a-SiO2 surface at a coverage of 4.1 OH/nm², band of the umbrella of CH3 bonded to C (mixed with the wag of CH2 bonded to C and N; 2 modes per cell) at the reacting site before the step O-H* + (O)2Hf(NEtMe)2* → (O)3Hf(NEtMe)* + HNEtMe (earlier: Hf(NEtMe)4 binds at O-H and loses NEtMe as HNEtMe, then the grafted group loses NEtMe as HNEtMe to another O-H), slab model with a cell area of 1.5 nm² / PBEsol (remark: such values missed their lab check in r2SCAN+rVV10; one small patch, and a learned potential made the glass) / intensity-weighted ⟨ν̃_harm⟩ 1331 1/cm